Na3PuS6V2 in C2/m, no. 12 / r²SCAN shifted to the HSE06 gap / RI at 589 nm: 1.28
AgPdPtF6 in P42nm / r²SCAN shifted to the HSE06 gap / RI at 589 nm: 0.91
C34H22N2S6 in P-1 / r²SCAN+rVV10 shifted to the HSE06 gap / RI at 589 nm: 1.61
GeSe3Ti in P-1, no. 2 / r²SCAN+rVV10 shifted to the HSE06 gap / RI at 589 nm (vibration direction 52° from a): 2.25 / n (λ = 589 nm, E at 25° to b): 3.00 / refractive index n for 589 nm light polarised almost normal to the a–b plane: 2.92
CeO6Ra2Re in Fm-3m, no. 225 / r²SCAN+U shifted to the HSE06 gap / RI at 589 nm: 2.64
AsCNa2NiO7 in P21/m, no. 11 / r²SCAN+U shifted to the HSE06 gap / RI at 589 nm: 1.81
GdNb2O6 in P-1, no. 2 / r²SCAN shifted to the HSE06 gap / 589 nm refractive index for polarization 3° off the c-axis: 1.35 / RI at 589 nm (vibration direction 36° from a): 1.60 / n (λ = 589 nm, E at 51° to b): 2.06
monostrontium ruthenate in Cm, no. 8 / r²SCAN shifted to the HSE06 gap / RI at 589 nm: 2.95
Ag3Cl7Np in Cm, no. 8 / r²SCAN+rVV10 shifted to the HSE06 gap / 589 nm refractive index for polarization 16° off the c-axis: 2.06
Co(CO3)(O2) in P1 / r²SCAN+U+rVV10 shifted to the HSE06 gap / RI at 589 nm (vibration direction 42° from a): 1.61 / RI at 589 nm (vibration direction 49° from a): 1.75 / n (λ = 589 nm, E at 35° to b): 1.96
CaCuO4Pt in C2/c, no. 15 / r²SCAN shifted to the HSE06 gap / RI at 589 nm (vibration direction 25° from a): 2.27 / refractive index at 589 nm nearly normal to the ac plane: 2.31 / 589 nm refractive index for polarization 58° off the c-axis: 2.45
CoMgO6Si2 in C2/c, no. 15 / r²SCAN+U shifted to the HSE06 gap / RI at 589 nm (vibration direction 24° from a): 1.71 / 589 nm refractive index for polarization 36° off the c-axis: 1.73 / refractive index n_b at 589 nm: 1.73
NiO8S2 in C2/m, no. 12 / r²SCAN+U+rVV10 shifted to the HSE06 gap / RI at 589 nm: 2.50
CeK2S4Sc in P2/m, no. 10 / r²SCAN+rVV10 shifted to the HSE06 gap / refractive index at 589 nm normal to the ab plane: 2.04 / refractive index n_b at 589 nm: 2.20 / refractive index along the a axis at 589 nm: 2.20
NiO8P2Sb in P21/m, no. 11 / r²SCAN+U shifted to the HSE06 gap / RI at 589 nm: 1.14
GeNiO6Sb in P-31c, no. 163 / r²SCAN+U shifted to the HSE06 gap / RI at 589 nm: 1.22
HoO3V in P21/c, no. 14 / r²SCAN+U shifted to the HSE06 gap / refractive index n_b at 589 nm: 2.17 / 589 nm refractive index for polarization 4° off the c-axis: 2.18 / refractive index n for 589 nm light polarised nearly normal to the b–c plane: 2.33
IrO6Sr3Zn in C2/c, no. 15 / r²SCAN shifted to the HSE06 gap / RI at 589 nm: 1.38
Br4CsCuLi in P-1, no. 2 / r²SCAN+rVV10 shifted to the HSE06 gap / RI at 589 nm (vibration direction 28° from a): 2.20 / 589 nm refractive index for polarization 42° off the c-axis: 2.33 / n (λ = 589 nm, E at 34° to b): 2.58
CuO8P2Sb in P21/m, no. 11 / r²SCAN shifted to the HSE06 gap / RI at 589 nm: 1.06
Cl6Cu2NiRb2 in P-1, no. 2 / r²SCAN+U+rVV10 shifted to the HSE06 gap / 589 nm refractive index for polarization 27° off the c-axis: 1.79 / n (λ = 589 nm, E at 56° to b): 1.80 / refractive index n for 589 nm light polarised nearly normal to the b–c plane: 1.89
Br2ORu in Immm, no. 71 / r²SCAN+rVV10 shifted to the HSE06 gap / RI at 589 nm: 4.42